Calculations on a complex of a H interstitial defect and a Si vacancy (Hᵢ–V_Si) in α-quartz SiO₂ (space group P3₂21, No. 154) (net charge -3 e) with r²SCAN (remark: such values missed their lab check; an unsure alignment) yield an initial-state O 1s core-level binding energy shift relative to the pristine crystal for an atom 3.0 Å from the defect center of -3.59 eV, an initial-state O 1s core-level binding energy shift relative to the pristine crystal for an atom 4.2 Å from the defect center of -2.66 eV, an initial-state O 1s core-level binding energy shift relative to the pristine crystal for an atom 4.3 Å from the defect center of -5.32 eV, an initial-state O 1s core-level binding energy shift relative to the pristine crystal for an atom 4.6 Å from the defect center of -2.49 eV, an initial-state O 1s core-level binding energy shift relative to the pristine crystal for an atom 4.8 Å from the defect center of -2.34 eV and an initial-state O 1s core-level binding energy shift relative to the pristine crystal for an atom 6.1 Å from the defect center of -3.04 eV.
With r²SCAN, we obtain for a complex of the O self-interstitial and the O self-interstitial (Oᵢ–Oᵢ) in monoclinic HfO₂ (space group P2₁/c, No. 14) (net charge -2 e) (remark: such values missed their lab check) an oxygen 1s initial-state core-level shift (CLS) in binding energy with respect to the pristine crystal, for the one atom with the lower value among 2 inequivalent types 3.0 Å from the center of the defect of -0.64 eV, an O 1s BE(defective) − BE(pristine), initial state only, single atom, higher-valued of 2 kinds of site at 3.0 Å from the defect centre of -0.58 eV, an initial-state O 1s core-level binding energy shift relative to the pristine crystal for an atom 3.1 Å from the defect center of -0.27 eV, an initial-state O 1s core-level binding energy shift relative to the pristine crystal for an atom 3.3 Å from the defect center of -0.31 eV and an initial-state O 1s core-level binding energy shift relative to the pristine crystal for an atom 3.5 Å from the defect center of -0.36 eV.
Calculations on a complex of an In vacancy and N incorporated on the O sublattice (V_In–N_O) in InGaZnO₄ (space group P2/m, No. 10) (row-ordered Ga/Zn, charge state +2, at the In site coordinated by 6 O (2.15–2.21 Å) and the O site coordinated by 1 Ga (1.94 Å) and 3 In (2.21–2.23 Å)) with r²SCAN (remark: such values missed their lab check) yield an oxygen 1s initial-state core-level shift (CLS) in binding energy with respect to the pristine crystal, for the one atom with the lower value among 2 inequivalent types 3.3 Å from the center of the defect of 0.86 eV, an O 1s BE(defective) − BE(pristine), initial state only, single atom, higher-valued of 2 kinds of site at 3.3 Å from the defect centre of 1.09 eV, an initial-state O 1s core-level binding energy shift relative to the pristine crystal for an atom 3.4 Å from the defect center of -0.39 eV, an initial-state O 1s core-level binding energy shift relative to the pristine crystal for an atom 3.8 Å from the defect center of 0.69 eV and an initial-state O 1s core-level binding energy shift relative to the pristine crystal for an atom 4.8 Å from the defect center of 1.38 eV.
Calculations on a complex of the O self-interstitial and W incorporated on the Hf sublattice (Oᵢ–W_Hf) in HfZrO₄ (space group Pc, No. 7) (ferroelectric orthorhombic phase with alternating (001) planes of Hf and Zr, q = +2, at the O site neighboring 2 Zr at 2.04–2.16 Å and 1 Hf at 2.13 Å) with r²SCAN (remark: such values missed their lab check) yield an initial-state O 1s core-level binding energy shift relative to the pristine crystal for an atom 3.1 Å from the defect center of 1.30 eV, an initial-state O 1s core-level binding energy shift relative to the pristine crystal for an atom 3.2 Å from the defect center of 0.37 eV, an oxygen 1s initial-state core-level shift (CLS) in binding energy with respect to the pristine crystal, for the one atom with the lower value among 2 inequivalent types 3.3 Å from the center of the defect of 0.26 eV, an O 1s BE(defective) − BE(pristine), initial state only, single atom, higher-valued of 2 kinds of site at 3.3 Å from the defect centre of 0.95 eV and an initial-state O 1s core-level shift (CLS) in binding energy vs. pristine bulk, mean over 2 atoms 3.8 Å from the defect centre of 0.15 eV.
Calculations on a complex of Ga incorporated on the Al sublattice and C incorporated on the Al sublattice (Ga_Al–C_Al) in α-Al₂O₃ (net charge +1 e) with r²SCAN (remark: such values missed their lab check) yield an O 1s BE(defective) − BE(pristine), initial state only, single atom, higher-valued of 2 kinds of site at 2.7 Å from the defect centre of 2.91 eV, an initial-state O 1s core-level binding energy shift relative to the pristine crystal for an atom 2.8 Å from the defect center of 0.62 eV, an initial-state O 1s core-level binding energy shift relative to the pristine crystal for an atom 3.1 Å from the defect center of 0.55 eV, an initial-state O 1s core-level binding energy shift relative to the pristine crystal for an atom 3.2 Å from the defect center of -0.92 eV, an initial-state O 1s core-level binding energy shift relative to the pristine crystal for an atom 3.3 Å from the defect center of 0.50 eV and an initial-state O 1s core-level binding energy shift relative to the pristine crystal for an atom 3.6 Å from the defect center of 0.56 eV.
With r²SCAN, we obtain for a complex of a H interstitial defect and Al incorporated on the Zr sublattice (Hᵢ–Al_Zr) in baddeleyite (ZrO₂) (net charge 0 e) (remark: such values missed their lab check) an initial-state O 1s core-level binding energy shift relative to the pristine crystal for an atom 3.0 Å from the defect center of -0.05 eV, an initial-state O 1s core-level binding energy shift relative to the pristine crystal for an atom 3.1 Å from the defect center of 0.05 eV, an oxygen 1s initial-state core-level shift (CLS) in binding energy with respect to the pristine crystal, for the one atom with the lower value among 2 inequivalent types 3.2 Å from the center of the defect of -0.01 eV, an O 1s BE(defective) − BE(pristine), initial state only, single atom, higher-valued of 2 kinds of site at 3.2 Å from the defect centre of 0.08 eV and an initial-state O 1s core-level binding energy shift relative to the pristine crystal for an atom 3.5 Å from the defect center of 0.08 eV.